{"formula": "gas-phase reaction GaMe2(Me-amd) → GaMe2 + Me-amd", "case": "Me-amd: N,N'-dimethylacetamidinato", "xc": "PBE0-D3(BJ)", "shortest Ga-N bond to the ligand that leaves, measured in the reactant before dissociation [Å]": 2.019, "maximum Ga–N bond distance to the dissociating ligand in the undissociated reactant [Å]": 2.024, "Σ(Wiberg-Mayer bond orders) to the leaving ligand": 1.05, "Σq_Bader over the atoms of the leaving ligand, reactant state [e]": -0.59, "ΔE_elec for dissociation into unrelaxed fragments [kJ mol⁻¹]": 436}